Within rev-vdW-DF2, V_Sr[0] in Ag2GaSnSr (space group Imm2) (25-atom simulation cell, with respect to the elemental phases) (remark: doubtful: it includes the strain energy of another functional's geometry) is found to have a defect formation energy of 2.98 eV.
Within DFT-PBEsol, Tl_Sc[0] in BSc3Tl (space group Pm-3m) (35-atom simulation cell, with respect to the elemental phases) is found to have a defect formation energy of 0.91 eV.
Within rMS-RPBEl, Li_i[0] in Ca6GeO8 (space group Fm-3m) (30-atom simulation cell, with respect to the elemental phases) (remark: doubtful: it includes the strain energy of another functional's geometry) is found to have a defect formation energy of 0.12 eV.
Within SevenNet-0 (machine-learned potential), V_Se[0] (site 1 of 5) in a sheet of Hf2SSe5Ta (27-atom simulation cell, with respect to the elemental phases) is found to have a defect formation energy of 2.43 eV.